Simulation summary

the study of adsorption in BEEF-vdW (on RPBE's structures) run on HoNiCu4(0001) slab (space group P-6m2, #187), slab: large finished: BEEF-vdW error estimate for E_ads(Cl) = 0.16 eV, σ(E_ads) of OH from the BEEF-vdW ensemble = 0.22 eV, standard deviation of E_ads(Cl) − E_ads(OH) over the BEEF-vdW ensemble = 0.12 eV
the study of adsorption in BEEF-vdW (on RPBE's structures) run on Al8Si(301) slab (space group I4/mmm, #139), slab: large finished: BEEF-vdW error estimate for E_ads(Cl) = 0.23 eV
the study of adsorption in BEEF-vdW (on RPBE's structures) run on Hf2Ti3C4 (space group C2/m), (001) surface finished: BEEF-vdW error estimate for E_ads(Cl) = 0.18 eV
the study of adsorption in BEEF-vdW (on RPBE's structures) run on HfTi2C2(10-1) slab (space group C2/c, #15), slab: large finished: BEEF-vdW error estimate for E_ads(Cl) = 0.25 eV
the study of adsorption in BEEF-vdW (on RPBE's structures) run on Mg7Au2In(11-2) slab (space group C2/m, #12), slab: large finished: BEEF-vdW error estimate for E_ads(Cl) = 0.25 eV
the study of adsorption in BEEF-vdW (on RPBE's structures) run on LaMg3Ru (space group Pnma), (101) surface, slab: large finished: BEEF-vdW error estimate for E_ads(Cl) = 0.28 eV
the study of adsorption in BEEF-vdW (on RPBE's structures) run on Au6Zn8Sn (space group R-3), (12-32) surface, slab: large finished: BEEF-vdW error estimate for E_ads(Cl) = 0.15 eV, σ(E_ads) of OH from the BEEF-vdW ensemble = 0.17 eV, standard deviation of E_ads(Cl) − E_ads(OH) over the BEEF-vdW ensemble = 0.08 eV